Simulation summary

## gaseous Mo(N(CH3)2)F5
ωB97X-D3(BJ) results
molecular dipole moment: 6.36 D

## gaseous Rh(dmae)2, name: bis(2-dimethylaminoethoxo)rhodium
ωB97M-V without VV10//ωB97X-D3(BJ) results
molecular dipole moment: 0.11 D

## gaseous GeCl2(NH2Me)
PBE0-D3(BJ) results
μ: 5.84 D
ε_HOMO: -7.09 eV
calculated HOMO-LUMO energy gap: 6.15 eV
zero-point energy (ZPE): 184.1 kJ/mol
standard absolute molar entropy, 298 K: 384 J/(mol K)
strongest infrared absorption peak, harmonic wavenumber: 335 1/cm

## gaseous MoO(OH)2I2
ωB97X-D3(BJ) results
molecular dipole moment: 1.99 D

## gaseous Rh(CH2CHCH2)2I
ωB97X-D3(BJ) results
molecular dipole moment: 6.06 D

## gaseous Zr(N(CH3)2)F3
ωB97X-D3(BJ) results
molecular dipole moment: 3.06 D

## gaseous Zr(tBu)4
PBE0-D3(BJ) results
μ: 0.00 D
ε_HOMO: -6.26 eV
calculated HOMO-LUMO energy gap: 5.38 eV
zero-point energy (ZPE): 1256.3 kJ/mol
standard absolute molar entropy, 298 K: 704 J/(mol K)
strongest infrared absorption peak, harmonic wavenumber: 2980 1/cm

## an isolated pair of neutral H and Lu atoms, lowest electronic state found, positive if the Lu end is positive
scalar-relativistic r2SCAN results
dipole moment at a separation of 0.07 Å: 0.15 D
dipole moment at a separation of 0.1 Å: 0.10 D
dipole moment at a separation of 0.125 Å: 0.14 D
dipole moment at a separation of 0.15 Å: 0.16 D
dipole moment at a separation of 0.2 Å: 0.17 D
dipole moment at a separation of 0.25 Å: 0.17 D

## gaseous Ge(tBu)4
PBE0-D3(BJ) results
μ: 0.00 D
ε_HOMO: -6.95 eV
calculated HOMO-LUMO energy gap: 6.74 eV
zero-point energy (ZPE): 1285.3 kJ/mol
standard absolute molar entropy, 298 K: 621 J/(mol K)
strongest infrared absorption peak, harmonic wavenumber: 3019 1/cm

## gaseous ZnCl2(PMe3), name: dichloro(trimethylphosphine)zinc
ωB97M-V without VV10//ωB97X-D3(BJ) results
molecular dipole moment: 8.22 D

## an isolated pair of neutral Ti and As atoms, lowest electronic state found, positive if the As end is positive
scalar-relativistic r2SCAN results
dipole moment at a separation of 0.25 Å: 0.02 D
dipole moment at a separation of 0.3 Å: -0.31 D
dipole moment at a separation of 0.35 Å: -1.14 D
dipole moment at a separation of 0.4 Å: -2.43 D
dipole moment at a separation of 0.45 Å: -4.03 D
dipole moment at a separation of 0.5 Å: -2.88 D

## gaseous WF6(SMe2)
PBE0-D3(BJ) results
μ: 5.82 D
ε_HOMO: -8.39 eV
calculated HOMO-LUMO energy gap: 4.98 eV
zero-point energy (ZPE): 245.1 kJ/mol
standard absolute molar entropy, 298 K: 481 J/(mol K)
strongest infrared absorption peak, harmonic wavenumber: 682 1/cm

## gaseous TaF3
PBE0-D3(BJ) results
μ: 0.00 D
ε_HOMO: -5.94 eV
calculated HOMO-LUMO energy gap: 3.76 eV
zero-point energy (ZPE): 16.0 kJ/mol
standard absolute molar entropy, 298 K: 306 J/(mol K)
strongest infrared absorption peak, harmonic wavenumber: 729 1/cm

## isolated neutral Br–I atom pair, lowest electronic state found, positive when I carries the partial positive charge
scalar-relativistic r2SCAN results
dipole moment at a separation of 0.3 Å: -3.08 D
dipole moment at a separation of 0.35 Å: -1.84 D
dipole moment at a separation of 0.4 Å: -2.28 D
dipole moment at a separation of 0.45 Å: -2.53 D
dipole moment at a separation of 0.5 Å: -1.37 D
dipole moment at a separation of 0.6 Å: -1.03 D

## isolated neutral Ge–Ru atom pair, lowest electronic state found, positive when Ru carries the partial positive charge
scalar-relativistic r2SCAN results
dipole moment at a separation of 0.7 Å: -1.90 D
dipole moment at a separation of 0.8 Å: -2.12 D
dipole moment at a separation of 0.9 Å: -2.31 D
dipole moment at a separation of 1 Å: -2.06 D
dipole moment at a separation of 1.1 Å: -0.87 D
dipole moment at a separation of 1.2 Å: 0.43 D

## gaseous MoH6, name: molybdenum hexahydride
ωB97M-V without VV10//ωB97X-D3(BJ) results
molecular dipole moment: 1.69 D

## gaseous Ga(nPr)Cl2
PBE0-D3(BJ) results
μ: 3.33 D
ε_HOMO: -8.38 eV
calculated HOMO-LUMO energy gap: 7.24 eV
zero-point energy (ZPE): 252.6 kJ/mol
standard absolute molar entropy, 298 K: 406 J/(mol K)
strongest infrared absorption peak, harmonic wavenumber: 426 1/cm

## isolated neutral He–Ta atom pair, lowest electronic state found, positive when Ta carries the partial positive charge
scalar-relativistic r2SCAN results
dipole moment at a separation of 0.1 Å: 0.35 D
dipole moment at a separation of 0.125 Å: 0.36 D
dipole moment at a separation of 0.15 Å: 0.31 D
dipole moment at a separation of 0.2 Å: 0.25 D
dipole moment at a separation of 0.25 Å: 0.27 D
dipole moment at a separation of 0.3 Å: 0.30 D

## gaseous Ru(PF3)5
PBE0-D3(BJ) results
μ: 0.01 D
ε_HOMO: -7.51 eV
calculated HOMO-LUMO energy gap: 6.12 eV
zero-point energy (ZPE): 143.1 kJ/mol
standard absolute molar entropy, 298 K: 707 J/(mol K)
strongest infrared absorption peak, harmonic wavenumber: 929 1/cm

## gaseous MoH(BH2O)F4
ωB97X-D3(BJ) results
remark: a species has a lower, rearranged form
molecular dipole moment: 2.05 D

## gaseous PtHCl(CO)2
ωB97X-D3(BJ) results
molecular dipole moment: 4.23 D

## gaseous [La(NHtBu)3]2
PBE0-D3(BJ) results
μ: 1.18 D
ε_HOMO: -5.47 eV
calculated HOMO-LUMO energy gap: 4.88 eV
zero-point energy (ZPE): 2152.3 kJ/mol
standard absolute molar entropy, 298 K: 1122 J/(mol K)
strongest infrared absorption peak, harmonic wavenumber: 3120 1/cm

## isolated neutral Ca–Ga atom pair, lowest electronic state found, positive when Ga carries the partial positive charge
scalar-relativistic r2SCAN results
dipole moment at a separation of 0.5 Å: -3.26 D
dipole moment at a separation of 0.6 Å: -3.22 D
dipole moment at a separation of 0.7 Å: -3.88 D
dipole moment at a separation of 0.8 Å: -4.43 D
dipole moment at a separation of 0.9 Å: -4.91 D
dipole moment at a separation of 1 Å: -5.25 D

## gaseous In(OH), name: hydroxoindium
ωB97M-V without VV10//ωB97X-D3(BJ) results
molecular dipole moment: 1.96 D